Simulation summary

RPBE//rev-vdW-DF2 run on reaction Rh(C2H4)2(acac)* → Rh(C2H4)(acac)* + C2H4* on Rh(111) precovered with 7.6 CO per nm², 1.57 nm² cell, acac: acetylacetonate (remark: the barrier may be far too high, as the path may not begin at the reactant's lowest pose; a lower path may have been missed; no saddle was found on the path; the reactant is unbound in this method, so this means little) finished: proposed-path barrier height above the adsorbed initial state = 0.04 eV
r2SCAN molecular dynamics run on initially bare Si(100), with buckled dimers (p(2×2)), then modified (added HBr: 6.8 per nm²), recoil ejection of SiHBr2 from the surface, kick along the outward normal to the group SiHBr2 as a whole, which has 1 Si-Si bond to the surface and whose Si lies 1.29 Å below the highest atom, 1.18 nm² cell at 0 K, one trajectory after a recoil of 3.642 eV finished: largest substrate-atom displacement u_max at the instant the emitted SiHBr₂ gets clear = 0.58 angstrom
r2SCAN run on GaN (space group P63mc) doped with 2.7×10²¹ cm⁻³ Sn (6.25% of the N sublattice), periodic neutral impurities, r2SCAN lattice of the undoped host, spin-orbit coupling neglected (remark: not checked against measurements) finished: calculated centroid of the minority-spin Sn p-derived in-gap level, measured from the valence band maximum = 1.29 eV, calculated bottom of the Sn p in-gap level in the minority-spin channel, referenced to the valence band maximum = 0.79 eV, calculated minority-spin Sn p gap-level top, E − E_VBM = 1.82 eV, electron filling of the spin-minority Sn p-derived gap level = 100 %, Sn site projection of the spin-minority Sn p-derived gap state = 35 %
RPBE on r2SCAN geometries run on added Bi atom in a-WSi₂, initially placed in the largest voids and relaxed, averaged over sites (remark: the same calculation in r2SCAN missed its lab check; a learned potential made the glass; other atoms move most in some hops; a lower path may be missing; single hops understate the barrier to diffusion) finished: lowest single-hop migration barrier = 1.17 eV, solution energy at the transition state of the lowest-barrier hop (bulk Bi reference) = 3.67 eV
HSE06 run on 4H-silicon carbide (P6₃mc, No. 186), substitutional vanadium on the C site, lattice site of multiplicity 2 and Wyckoff letter a, bonded to 4 Si, bond lengths averaging 1.89 Å finished: nearest-neighbour V–C distance, charge state +3 = 1.99 angstrom, V dopant offset from the lattice site at q = +3 = 1.55 angstrom, nearest-neighbour V–C distance, charge state +2 = 2.01 angstrom, V dopant offset from the lattice site at q = +2 = 1.47 angstrom, nearest-neighbour V–C distance, charge state +1 = 2.13 angstrom, V dopant offset from the lattice site at q = +1 = 1.27 angstrom
HSE06 ΔSCF on r2SCAN geometries run on a-GaZnO (Ga:Zn = 1:2), Zn atom (neighbours O at 1.90, 1.95 and 2.02 Å; H at 1.66 Å; nearest metal Zn at 2.81 Å; 1.66 Å from the defect) at an O vacancy holding one H (charge +1; as H on metal; the missing O was bonded to 4 Zn; nearest metals Zn at 1.7 Å, Zn at 2.0 Å, Zn at 2.2 Å, Zn at 2.7 Å and Zn at 3.2 Å) (remark: not checked against measurements; a learned potential made the glass; without the cell's charged background, about 0.2 eV higher per unit of positive charge) finished: Zn 2p core-level binding energy shift relative to the Zn average in the defect-free film = 0.35 eV
rev-vdW-DF2 on r2SCAN+rVV10 geometries run on 1T-PtSe₂ monolayer, free-standing, with one top-side Se point vacancy and one Pb atom (remark: the same calculation in r2SCAN+rVV10 missed its lab check; may not be converged) finished: binding strength at the deepest site, measured from the isolated atom (positive if bound) = 3.67 eV, relative energy of the permeation transition state (reference: isolated atom) = -1.03 eV, energy at the most stable site relative to an adatom on the pristine sheet = -2.01 eV, E_TS for penetration vs. adatom on the pristine sheet = 0.63 eV
LDA on r2SCAN+rVV10 geometries run on unsupported 6-cation-layer (111) slab cleaved from ferroelectric o-HfO₂ (Pca21), polarization along c, 1 OH⁻ added on the face P points toward and 1 H⁺ on the face it points away from, 2 Al replacing Hf with 1 O vacancy per 45 Å² cell, dopants in the middle of the film (remark: not checked against measurements; the doped film is only metastable; sensitive to the arrangement of H; its sign can depend on which middle layer the dopants took) finished: change in the vacuum level difference across the slab relative to the undoped slab (positively polarised face minus negatively polarised face) = 0.14 eV
PBEsol on r2SCAN+rVV10 geometries run on short-circuited capacitor of tetragonal P4mm PbZr₀.₅Ti₀.₅O₃(001) with TiN(001) electrodes, 16 cation planes thick, ending in (Zr,Ti)O2 below and PbO above, ordered alloy, rock-salt TiN strained to fit the film, abrupt single-domain model (remark: not checked against measurements; the electrode is strained by up to 5.5%; sensitive to spin; a band edge may be pinned at the Fermi level; carriers spilled into the film in r2SCAN+rVV10, so barriers and fields reflect a pinned band edge, not the interface; electrons in the film probably pin an interface's barrier; such voltages were far off in lab checks, mostly with the wrong sign) finished: built-in potential V_bi (n-type Schottky barrier at the top electrode minus that at the bottom, at D = 0) = 0.17 V
RPBE on r2SCAN+rVV10 geometries run on shorted FeCAP made of (001)-oriented Pca21 ZrO₂ and (111)-oriented, titanium-terminated TiN electrodes, 8 cation planes thick, rock-salt TiN strained to fit the film, abrupt single-domain model, polarization counted from cubic fluorite, with 1/2 O added for each outermost cation at its top interface, at the top electrode (remark: the same calculation in r2SCAN+rVV10 missed its lab check; a band edge is near the Fermi level in r2SCAN+rVV10, so carriers may spill into the film; electrons in the film probably pin an interface's barrier; includes any change in the interface's bonding) finished: change in the interfacial barrier E_C − E_F on ferroelectric switching (P away from minus toward the electrode) = 0.18 eV
r2SCAN ΔSCF on HSE06 geometries run on amorphous HfO₂/amorphous In₃GaZn₂O₈ heterostructure, Hf atom (bonded to 6 O at 1.96 to 2.41 Å; 2.1 Å from the defect's centre; 5.2 Å into the amorphous HfO2 from the other interface) at an O vacancy (charge 0; 5.5 Å into the amorphous HfO2 from the interface) in a stack (remark: atoms' shifts narrowly missed their lab check; one small model of the interface; the frozen core made Hf's shifts 21% too large in test molecules) finished: Hf 4f core-level shift with respect to the mean binding energy in the interior of a-HfO₂ without the defect = -1.03 eV
r2SCAN+rVV10 on rescaled r2SCAN geometries run on titanium monocarbide (Fm3̄m, No. 225), Cl interstitial defect, Cl_C plus the kicked-out C atom, p_HCl = p_H₂ = 1 bar, competing compounds not considered (remark: not checked against measurements; the lowest interstitial has a host atom off its site, which may take a high barrier to reach) finished: log10 of the equilibrium concentration of dissolved Cl in atoms per host atom at 100 °C = -66.0, log10 of the equilibrium concentration of dissolved Cl in atoms per host atom at 400 °C = -38.4, log10 of the equilibrium concentration of dissolved Cl in atoms per host atom at 800 °C = -25.5
CCSD(T) with measured sublimation enthalpies run on the reaction NiCp2(g) → Ni(s) + 5 C2H2(g) finished: change in enthalpy on reaction, ΔH, at 298 K = 8.99 eV
r2SCAN run on amorphous phase of In-Ga-Zn-O with 4:1:1 cation stoichiometry, Zn atom (neighbours O at 1.86, 1.91, 2.01 and 2.17 Å; nearest metal In at 3.10 Å; 3.87 Å from the defect) at interstitial H (charge +1; as a hydroxyl; nearest metals Ga at 2.7 Å, Ga at 2.7 Å, In at 2.8 Å, In at 2.8 Å and In at 3.0 Å) (remark: not checked against measurements; a learned potential made the glass; without the cell's charged background, about 0.2 eV higher per unit of positive charge; with the core hole its sign may differ) finished: ΔE_B(Zn 1s, initial state) with respect to the pristine-film Zn average = -0.43 eV, defect-induced initial-state shift in the Zn 1s binding energy of the same atom = -0.42 eV
transition-state theory with Eckart tunneling on ωB97M-V//ωB97X-D3(BJ) run on protonolysis reaction SnH(CH₃)₃(g) + H₂(g) → SnH₂(CH₃)₂(g) + CH₄(g) (remark: this method missed its lab check on rates) finished: base-10 logarithm of the high-pressure-limit probability of reaction per collision at 100 °C = -39.6, base-10 logarithm of the high-pressure-limit probability of reaction per collision at 200 °C = -32.7, base-10 logarithm of the high-pressure-limit probability of reaction per collision at 300 °C = -27.8, base-10 logarithm of the high-pressure-limit probability of reaction per collision at 400 °C = -24.2
RPBE//r2SCAN+rVV10 run on hexagonal La₂O₃(0001) with no adsorbates, etch step CH3F(g) → CH3 (on 1 O) + F (on 3 La), with the surface's La-O formed (CH3F breaking its C-F bond), A_cell = 1.20 nm² (remark: not checked against measurements) finished: adsorption energy of the pre-reaction complex (negative if exothermic) = 0.01 eV, product energy relative to the separated reactants = -0.82 eV
HSE06 on r2SCAN geometries run on GaSb (F-43m) at 6.25% Ge occupancy of the Sb site (1.1×10²¹ Ge atoms per cm³), periodically repeated neutral impurity, at the pure host's r2SCAN+rVV10 lattice constants, SOC not included (remark: not checked against measurements) finished: height of the valence-band maximum (VBM) above the Fermi energy = 0.384 eV, depth of E_F below the CB edge = 1.129 eV
RPBE//rev-vdW-DF2 run on SiH2Cl adsorbed on Si-terminated IrSi(011) (axes b < a < c) precovered with 19.1 Ir per nm², 1.57 nm² cell (remark: the same calculation in rev-vdW-DF2 missed its lab check on clean surfaces; an adsorbed state may be short-lived) finished: E_f [SiH₄(g)/HCl(g)/H₂(g) reference] = -1.75 eV, adsorption energy penalty vs. the clean surface (positive = weaker binding) = -0.10 eV
transition-state theory on HSE06-D3(BJ)//r2SCAN+rVV10 run on α-cristobalite SiO₂(101) surface with 4.9 single silanol groups/nm², reaction O-SiMe2Cl* + NH3 → O-SiMe2(NH2)* + HCl (co-reactant's ligand exchange; following O-H* + SiMe2Cl2 → O-SiMe2Cl* + HCl; the grafted Si is bonded to one O of the surface), A_cell = 1.63 nm² (remark: r2SCAN+rVV10 missed its lab check on barriers; a higher saddle may lie on the way; the products lie above the transition state) finished: log10 surface reaction rate constant (s⁻¹, from the adsorbed state, 300 °C) = 3.6, log10 surface reaction rate constant (s⁻¹, from the adsorbed state, 400 °C) = 4.7
CCSD(T)//ωB97X-D3(BJ) run on gas-phase dissociative electron attachment e⁻ + PGMEA → CH3OCH2CH(CH3)OCO⁻ + CH3, parent molecule: 1-methoxy-2-propyl acetate (remark: not checked against measurements) finished: thermochemical threshold at 0 K = 2.47 eV
r2SCAN ΔSCF on r2SCAN+rVV10 geometries run on clean (11̄02)-oriented α-Al₂O₃ surface, N atom (bonded to 2 H and C, and to Al of the surface; donating an H bond to O) of intact adsorbed aniline, at a coverage of 0.82/nm² finished: N 1s core-level binding energy (CLBE, from the surface's pre-adsorption vacuum level, aligned to one measured peak) = 405.84 eV
r2SCAN on HSE06 geometries run on boron nitride (F4̄3m, No. 216), N-on-B antisite, charge -1, spin 1/2, about Cs symmetry, nucleus: N with 1 N at 1.43 Å and 3 B at 1.54 to 1.61 Å, 2.87 Å from the atom with the most spin, mean of 2 alike (remark: in a test radical the isotropic part was over 25% off the all-electron value) finished: ¹⁴N isotropic hyperfine coupling constant = 6.46 MHz, nitrogen-14 anisotropic hyperfine parameter (A∥ − a)/2 = 3.14 MHz
r2SCAN on HSE06 geometries run on zincite (zinc(II) oxide), defect pair of an O vacancy and substitutional Na on the Zn site, charge 0, spin 1/2, about Cs symmetry, nucleus: O with 4 Zn at 1.93 to 2.01 Å, 4.6 Å from the atom with the most spin (remark: this charge is never the stable one) finished: ¹⁷O NQCC = -1.01 MHz, spin-up minus spin-down electron count in the atom's Voronoi cell = 0.023 electrons
ωB97M-V with measured sublimation enthalpies run on reaction 1/3 [CuCl]3(g) + 1/4 Si2H6(g) → Cu(s) + 1/2 SiCl2(g) + 3/4 H2(g) (remark: this method missed its lab check) finished: change in enthalpy on reaction, ΔH, at 298 K = -0.17 eV